Simulation summary

hybrid DFT (HSE06) gives BaAg₂SiTe₄ [No. 23] a computed E_g of 0.22 eV. an optimally tuned hybrid (PBE-based) predicts that LiBiSi₂O₆ [No. 15] has a tuned short-range exact-exchange mixing parameter of 30.4 % and a spread of the WF selected for tuning of 0.94 Å². DFT (r2SCAN) gives Co3AlSi5 [C2/c] an E_form of -0.38 eV atom⁻¹. DFT (r2SCAN) gives a Sc₃AlN(110) slab [No. 221] a surface energy of 1.93 J/m^2.